First-principles data

Formula & Case & Functional & Remark & Result \\
\hline
L12 Al3Sc Σ5 (210)[001] symmetric tilt boundary with S replacing Sc & segregant areal density 2.68 nm^-2 & PBEsol + Landauer transport & the same calculation in r2SCAN missed its lab check on pure metals' clean boundaries; may not be converged & additional specific resistance due to the solute 0.64 fΩ m²; resistance-area product 2.12 fΩ m²; mean electron reflectance 55.1 %; Landauer conductance per unit area 0.2601 ×10¹⁵ S/m² \\
O interstitial at the asymmetric 86° (8 -9 1 5)/(4 -3 -1 -15) grain boundary in hcp Ru & site 74 of 143, sorted from most to least stable with an ML potential, 0.97 solute atoms nm⁻² & PBEsol + Landauer transport & the same calculation in r2SCAN missed its lab check on pure metals' clean boundaries & additional specific resistance due to the solute 0.028 fΩ m²; resistance-area product 0.844 fΩ m²; average probability that an electron coming from the (8 -9 1 5) grain is reflected 55.0 %; average probability that an electron coming from the (4 -3 -1 -15) grain is reflected 60.8 %; Landauer conductance per unit area 0.6866 ×10¹⁵ S/m² \\
interstitial O at the Σ3 (111)[1-10] symmetric tilt grain boundary in CsCl-type RuAl & segregant areal density 3.24 nm^-2 & LAK + Landauer transport & the same calculation in r2SCAN missed its lab check on pure metals' clean boundaries; may not be converged & additional specific resistance due to the solute -0.33 fΩ m²; resistance-area product 1.20 fΩ m²; mean electron reflectance 62.5 %; Landauer conductance per unit area 0.5201 ×10¹⁵ S/m² \\
B at the Σ5 (310)[001] symmetric tilt grain boundary in fcc Cu & interstitial, 1.24 solute atoms per nm² & PBEsol + Landauer transport & the same calculation in r2SCAN missed its lab check on pure metals' clean boundaries; may not be converged & additional specific resistance due to the solute 0.018 fΩ m²; resistance-area product 0.169 fΩ m²; mean electron reflectance 16.3 %; Landauer conductance per unit area 0.9610 ×10¹⁵ S/m² \\
asymmetric Σ23 high-angle grain boundary of bcc Mo, (5 -14 3)/(-5 -13 6), 40.5°, hosting an C interstitial & site 3 of 82, sorted from most to least stable with an ML potential, 0.66 solute atoms nm⁻² & LAK + Landauer transport & the same calculation in r2SCAN missed its lab check on pure metals' clean boundaries & additional specific resistance due to the solute 0.041 fΩ m²; resistance-area product 1.02 fΩ m²; average probability that an electron coming from the (5 -14 3) grain is reflected 54.7 %; average probability that an electron coming from the (-5 -13 6) grain is reflected 54.0 %; Landauer conductance per unit area 0.5350 ×10¹⁵ S/m² \\
interstitial O atom at the boundary between fcc Rh grains meeting on (1 -4 1)/(-11 -4 5), asymmetric Σ27, 35.4° & site 3 of 146, sorted from most to least stable with an ML potential, 1.09 solute atoms nm⁻² & PBEsol + Landauer transport & the same calculation in r2SCAN missed its lab check on pure metals' clean boundaries & additional specific resistance due to the solute 0.014 fΩ m²; resistance-area product 0.470 fΩ m²; average probability that an electron coming from the (1 -4 1) grain is reflected 52.5 %; average probability that an electron coming from the (-11 -4 5) grain is reflected 52.1 %; Landauer conductance per unit area 1.114 ×10¹⁵ S/m² \\
CsCl-type NiAl Σ5(210)[001] STGB decorated with C interstitials & segregant areal density 5.45 nm^-2 & LAK + Landauer transport & the same calculation in r2SCAN missed its lab check on pure metals' clean boundaries; the solute changed the boundary's structure; may not be converged & additional specific resistance due to the solute 0.125 fΩ m²; resistance-area product 0.977 fΩ m²; mean electron reflectance 49.8 %; Landauer conductance per unit area 0.5095 ×10¹⁵ S/m² \\
tungsten at the Σ5 [001](210) symmetrical tilt grain boundary in fcc iridium & occupying Ir lattice sites, 3.03 solutes per nm² & PBEsol + Landauer transport & the same calculation in r2SCAN missed its lab check on pure metals' clean boundaries; may not be converged & additional specific resistance due to the solute 0.196 fΩ m²; resistance-area product 0.644 fΩ m²; mean electron reflectance 57.0 %; Landauer conductance per unit area 0.8860 ×10¹⁵ S/m² \\